With r2SCAN+rVV10, we obtain for the reaction ZrBr2* + 2 F* → Zr vacancy + ZrF2Br2(g) at a top Zr atom (originally bonded to 6 F; already out on the surface, 6.4 Å from its lattice site) on fluorinated (-111)-oriented slab of monoclinic ZrO<sub>2</sub> with 18.0 × 10¹⁴ fluorine atoms per cm² (with surface reconstruction, 1.33 nm² surface cell) (remark: not checked against measurements; the surface has many rebuilt forms, and lower ones may exist; the surface is metastable, as it has a lower form) a desorption energy of the volatile etch product of 2.62 eV.
Calculations on the reaction Ga(SCH3)3* → Ga vacancy + Ga(SCH3)3(g) at a top Ga atom (originally bonded to 5 F) on GaF<sub>3</sub>(01-12), fivefold site (periodic surface cell, 2.01 nm² in area) with HSE06-D3(BJ)//r2SCAN+rVV10 (remark: not checked against measurements; a state may be metastable) yield a desorption energy of the volatile etch product of 3.53 eV.
Calculations on the reaction Al(NH2)3* → Al(NH2)3(g) at the added Al atom (originally bonded to 5 F) on α-AlF<sub>3</sub>(01-12) with one extra AlF<sub>3</sub> formula unit (periodic surface cell, 1.92 nm² in area) with r2SCAN+rVV10 (remark: not checked against measurements) yield a desorption energy of the volatile etch product of 5.08 eV.
With RPBE//r2SCAN+rVV10, we obtain for the reaction Sn(N2H4)2* + 4 F* → Sn vacancy + SnF4(N2H4)2(g) at a top Sn atom (originally bonded to 6 F) on (001) facet of SnF<sub>4</sub> (periodic surface cell, 1.65 nm² in area) (remark: not checked against measurements) a desorption energy of the volatile etch product of 1.76 eV.
Calculations on the reaction Hf(OCH3)4* → Hf vacancy + Hf(OCH3)4(g) at a top Hf atom (originally bonded to 6 F) on amorphous HfF4 (1.39 nm² cell) with ωB97M-V//r2SCAN+rVV10 (remark: not checked against measurements; a state may be metastable; one site of one small amorphous model) yield a desorption energy of the volatile etch product of 4.02 eV.
With ωB97M-V//r2SCAN+rVV10, we obtain for the reaction Zr(NMe2)2* + 2 F* → Zr vacancy + ZrF2(NMe2)2(g) at a top Zr atom (originally bonded to 6 F) on ZrF<sub>4</sub>(-111) in the β phase (periodic surface cell, 1.80 nm² in area) (remark: not checked against measurements; a state may be metastable) a desorption energy of the volatile etch product of 3.05 eV.
With rev-vdW-DF2//r2SCAN+rVV10, we obtain for the reaction Al(NH2)2* + F* → Al vacancy + AlF(NH2)2(g) at a top Al atom (originally bonded to 3 O and 3 F) on fluorinated α-Al<sub>2</sub>O<sub>3</sub>(0001) with 15.3×10¹⁴ F/cm² (periodic surface cell, 1.37 nm² in area) (remark: not checked against measurements; a state may be metastable) a desorption energy of the volatile etch product of 4.23 eV.
With ωB97M-V//r2SCAN+rVV10, we obtain for the reaction Y(TMEDA)* + 3 F* → Y vacancy + YF3(TMEDA)(g) (TMEDA = tetramethylethylenediamine) at a top Y atom (originally bonded to 3 O and 3 F) on fluorinated bixbyite Y2O3(111), with 3.1 F per nm² (1.94 nm² cell) (remark: not checked against measurements) a desorption energy of the volatile etch product of 7.90 eV.
With HSE06-D3(BJ)//r2SCAN+rVV10, we obtain for the reaction La(OH)2* + Cl* → La vacancy + LaCl(OH)2(g) at a top La atom (originally bonded to 8 Cl) on LaCl3(10-10) (1.96 nm² cell) (remark: not checked against measurements) a desorption energy of the volatile etch product of 5.46 eV.
With rev-vdW-DF2//r2SCAN+rVV10, we obtain for the reaction Cd(TMEDA)* + 2 F* → Cd vacancy + CdF2(TMEDA)(g) (TMEDA = tetramethylethylenediamine) at a top Cd atom (originally bonded to 7 F) on (111) facet of CdF<sub>2</sub> (periodic surface cell, 1.50 nm² in area) (remark: not checked against measurements) a desorption energy of the volatile etch product of 3.63 eV.
With ωB97M-V//r2SCAN+rVV10, we obtain for the reaction Zn(Me2amd)* + F* → ZnF(Me2amd)(g) (Me2amd = N,N'-dimethylacetamidinate) at the added Zn atom (originally bonded to 5 F) on ZnF<sub>2</sub>(110) with a single extra ZnF<sub>2</sub> formula unit (periodic surface cell, 1.65 nm² in area) (remark: not checked against measurements) a desorption energy of the volatile etch product of 2.87 eV.